* 2H-CuInO2: PBEsol min. optical phonon freq. at Γ (imag. as negative) 36.92 cm-1, lattice thermal conductivity (κ_xx + κ_yy + κ_zz)/3 at 300 K 25.61 W/(m·K), in-plane (⊥ c) lattice thermal conductivity at 300 K 21.64 W/(m·K), lattice thermal conductivity κ_L along c at 300 K 33.55 W/(m·K), average lattice thermal conductivity of the isotopically pure crystal at 300 K 26.13 W/(m·K)